Calculated properties

- cubic MgCuIn (F-43m): DFT (r2SCAN) frequency of the lowest Γ-point optical mode (negative values denote imaginary frequencies) 152.9 cm⁻¹, EPC constant λ 0.312, electron mean free path λ (300 K) 18.82 nm
- trigonal Sc2GaAlN4 (P3m1): hybrid DFT (HSE06) frequency of the lowest Γ-point optical mode (negative values denote imaginary frequencies) 108.3 cm⁻¹
- PtZnAg2 (P4mm): DFT-PBEsol frequency of the lowest Γ-point optical mode (negative values denote imaginary frequencies) 80.36 cm⁻¹, basal-plane resistivity due to electron-phonon scattering at room temperature 3.974 μΩ-cm, phonon contribution to the c-axis resistivity at room temperature 3.526 μΩ-cm, EPC constant λ 0.172, electron mean free path λ (300 K) 28.68 nm
- cubic CdS (F-43m), (111) biaxial strain, ε = +3%: DFT (r2SCAN) frequency of the lowest Γ-point optical mode (negative values denote imaginary frequencies) 213.1 cm⁻¹, orientation-averaged phonon thermal conductivity at room temperature 15.98 W/(m K), 300 K lattice thermal conductivity (LTC) transverse to the c axis 16.44 W/(m K), c-axis κ_lat at room temperature 15.05 W/(m K), directionally averaged lattice thermal conductivity at room temperature without isotope scattering 16.67 W/(m K) [experimental value: unstrained CdS (P63mc): thermal conductivity 20 W/(m K) (along c, 300 K); unstrained CdS (greenockite, P63mc): thermal conductivity 14 W/(m K) (in the basal plane); unstrained CdS (hexagonal, P63mc): thermal conductivity 15.9 W/(m K) (single crystal, 298 K)]
- Ga5P2AsSb2 (I-4m2), on the lattice of In5P2AsSb2: DFT (r2SCAN) frequency of the lowest Γ-point optical mode (negative values denote imaginary frequencies) 49.86 cm⁻¹
- monoclinic CaC2-III: r2SCAN+D3(BJ)-ATM frequency of the lowest Γ-point optical mode (negative values denote imaginary frequencies) 97.02 cm⁻¹, orientationally averaged electronic relative permittivity ε_r,∞ 3.693, zero-frequency electronic refractive index (directional average) 1.922 [experimental value: CaC2 (phase not stated): refractive index 1.75 (at 589 nm, tetragonal form)]
- tetragonal Ti4SnGeAs2Te4 (I-42m), 4.5 GPa: rVV10 frequency of the lowest Γ-point optical mode (negative values denote imaginary frequencies) 66.59 cm⁻¹
- Ti2SiC (P4/mmm), +0.5% uniaxial strain along [100]: SevenNet-l3i5 (machine-learned potential) frequency of the lowest Γ-point optical mode (negative values denote imaginary frequencies) -198.6 cm⁻¹
- rhombohedral Ga4Al3P3Sb4 (R3m), under +4.5% shear between [0001] and [1-100]: DFT-PBEsol frequency of the lowest Γ-point optical mode (negative values denote imaginary frequencies) 28.89 cm⁻¹
- In2GaAlP3Sb (Cm), -1% biaxial strain in the (001) plane: PET-OMAD-S (machine-learned potential) frequency of the lowest Γ-point optical mode (negative values denote imaginary frequencies) 50.99 cm⁻¹
- BaCuBi (P-6m2): PET-OMAD-S (machine-learned potential) frequency of the lowest Γ-point optical mode (negative values denote imaginary frequencies) 66.65 cm⁻¹
- orthorhombic Al4PAs3 (Amm2): GFN1-xTB (tight binding) frequency of the lowest Γ-point optical mode (negative values denote imaginary frequencies) 48.27 cm⁻¹